DFT results

Crystal & Case & Method & Remark & Net spin on all the Ge atoms [electrons] & Net spin on all the O atoms [electrons] \\
\hline
rutile GeO$_2$ & V$_{O}$ center, charge +1, spin 1/2, about C2v symmetry & r2SCAN on HSE06 geometries & this charge is never the stable one & 0.54 & 0.46 \\